Relaxed structures from a DFT study of the gas-phase oxidative addition Ir(Me-amd)(CO) + SiH2Cl2 → IrH(Me-amd)(SiHCl2)(CO); Me-amd: N,N'-dimethylacetamidinate

They can include metastable forms and fragments. Learned potentials proposed many of the starting structures.

A free molecule (5 C, 2 Cl, 11 H, 1 Ir, 2 N, 1 O and 1 Si atoms, singlet), relaxed in ωB97X-D3(BJ):
23
pbc="F F F"
Ir -0.657 1.275 -0.768
C -1.686 -0.351 1.891
H -0.909 -0.384 2.673
H -2.314 0.528 2.087
H -2.322 -1.248 1.985
N -1.131 -0.232 0.561
C -0.328 -1.132 -0.012
C 0.132 -2.401 0.638
H 0.242 -3.206 -0.101
H -0.563 -2.723 1.424
H 1.118 -2.225 1.099
N 0.06 -0.701 -1.203
C 1.158 -1.277 -1.946
H 1.124 -0.91 -2.981
H 2.137 -0.994 -1.519
H 1.1 -2.378 -1.981
C -0.197 2.395 -2.176
O 0.079 3.083 -3.05
Cl 2.568 1.517 0.48
Si 0.734 2.481 0.494
H 1.012 3.874 0.097
Cl 0.175 2.545 2.474
H -1.533 2.466 -0.166

The reactants' complex (5 C, 2 Cl, 11 H, 1 Ir, 2 N, 1 O and 1 Si atoms, singlet), relaxed in ωB97X-D3(BJ):
23
pbc="F F F"
Ir -0.529 0.571 1.927
C 1.825 1.004 0.011
H 2.562 0.666 0.76
H 2.185 0.746 -0.997
H 1.75 2.099 0.069
N 0.513 0.435 0.241
C 0.241 -0.882 0.036
C 0.966 -1.711 -0.978
H 0.453 -2.659 -1.173
H 1.983 -1.931 -0.615
H 1.051 -1.149 -1.918
N -0.713 -1.239 0.856
C -1.311 -2.549 0.963
H -1.018 -3.218 0.14
H -2.408 -2.459 0.959
H -1.016 -3.023 1.914
C -0.032 2.239 2.494
O 0.337 3.292 2.788
Cl -0.131 1.331 -2.892
Si -1.321 1.887 -1.301
H -0.572 2.779 -0.411
H -2.007 0.71 -0.761
Cl -2.811 3.062 -2.111
